Calculated properties

* (101)-oriented tetragonal Ba8ZrTi7O24 surface (I4mm): r2SCAN surface energy 1.29 J/m²
* NaCeFe4As4 (Cmmm): r2SCAN elongation of the equilibrium shape 1.05, flatness of the equilibrium shape 1.499, mean surface energy of the equilibrium shape 0.67 J/m², formation energy of a 5 nm particle -0.392 eV per atom
* LuPt2Ge (Pnma), (201) surface, slab: large: BEEF-vdW, on RPBE's structures adsorption energy of H by BEEF-vdW -0.19 eV, adsorption energy of OOH by BEEF-vdW 1.57 eV, adsorption energy of H less that of OOH by BEEF-vdW -1.76 eV
* (114)-oriented tetragonal Pd7InGe2 surface (I4/mmm): r2SCAN work function 4.67 eV
* ZnInAsSe (R3m), Sn on As's site: the study of a defect (r²SCAN+rVV10, along one configuration coordinate) width of the defect's emission band at half its height, at 300 K 0.23 eV, defect's Huang-Rhys factor 9.8
* orthorhombic TiSnO4 (Cmmm): r²SCAN+U shear modulus 109 GPa, Young's modulus 281 GPa
* monoclinic BiIrO4 (C2/c): r2SCAN bulk modulus 109 GPa
* orthorhombic CaMgPd (Pnma): r2SCAN volume 22.4 Å³ per atom
* (001)-oriented tetragonal Sc2Mg3Ru surface (P4/mmm): r2SCAN surface energy 0.79 J/m²
* stannite-type CZGeS: HSE06 calculated least direct gap 1.70 eV, density 4.32 g/cm³, energy above competing phases 6 meV/atom [observed: band gap = 2.25 eV (stannite, 300 K, direct), density = 4.354 g/cm³ (stannite, 300 K, X-ray)]
* tetragonal MnPt4Cu3 (I4/mmm): r2SCAN shear modulus 74 GPa, Young's modulus 199 GPa
* tetragonal Mg2Ag3 (I4/mmm): r2SCAN energy of formation -0.17 eV per atom